Calculated properties

[SevenNet-0+D3(BJ) (machine-learned potential)] Al₂GaN₃ (C2/m, no. 12), V_N× center (site 1 of 4), 48-site supercell, all Δμ = 0 relative to the elemental phases: formation enthalpy = 5.63 eV
[MACE-MPA-0 (machine-learned potential)] Ca₂GaP₃Pd₇ (I4̄m2, no. 119), Pd_P× center (4-fold site), 26-site supercell, all Δμ = 0 relative to the elemental phases: formation enthalpy = 2.31 eV
[r²SCAN] CdHg4Zn3Te8 (Cmm2), neutral Zn vacancy (site 1 of 2), 32-atom cell, from the pure elements (remark: doubtful): formation enthalpy = 2.12 eV
[optPBE-vdW] NaPdTl2F6 (I4/mmm), neutral Pd interstitial, 30-atom cell, from the pure elements (remark: doubtful: it includes the strain energy of another functional's geometry): formation enthalpy = 2.40 eV
[r2SCAN+rVV10] Cu₄Ga₃O₈Sc (P2/m, no. 10), V_O× center (site 2 of 4), 32-site supercell, all Δμ = 0 relative to the elemental phases (remark: doubtful: it includes the strain energy of another functional's geometry): formation enthalpy = 5.20 eV
[PET-OMAD-S (machine-learned potential)] Ga₂HfPd₃ (P3̄m1, no. 164), V_Ga× center (next to 3 Ga, 3 Hf and 8 Pd), 36-site supercell, all Δμ = 0 relative to the elemental phases: formation enthalpy = 1.50 eV
[r2SCAN+SOC] GeLa₃N (C2/m, no. 12), V_La× center (14-fold site), 30-site supercell, all Δμ = 0 relative to the elemental phases (remark: doubtful: it includes the strain energy of another functional's geometry): formation enthalpy = 1.07 eV
[r2SCAN+rVV10] Ag₂FeKO₈V₂ (P3̄, no. 147), K_Ag× center, 42-site supercell, all Δμ = 0 relative to the elemental phases (remark: not the ground state; doubtful: it includes the strain energy of another functional's geometry): formation enthalpy = -2.78 eV